Calculated properties

With r²SCAN, we obtain for K₂AlInO₄ (P2/m, monoclinic) a lowest q = 0 optical phonon frequency ν_opt (minus sign if imaginary) of 115.6 cm-1, an orientationally averaged electronic relative permittivity εr,∞ of 3.333 and a long-wavelength index of refraction (isotropic average) of 1.826. Calculations on MgTi₂Au₃ (P4/mmm, tetragonal) with GGA-PBEsol yield a lowest q = 0 optical phonon frequency ν_opt (minus sign if imaginary) of 58.11 cm-1. With r²SCAN, we obtain for CuHg₂BSe₄ (I4̄, tetragonal) a lowest q = 0 optical phonon frequency ν_opt (minus sign if imaginary) of 26.75 cm-1. Calculations on Ga₃BP₃Sb (Amm2, orthorhombic) with r²SCAN yield a lowest q = 0 optical phonon frequency ν_opt (minus sign if imaginary) of 41.22 cm-1.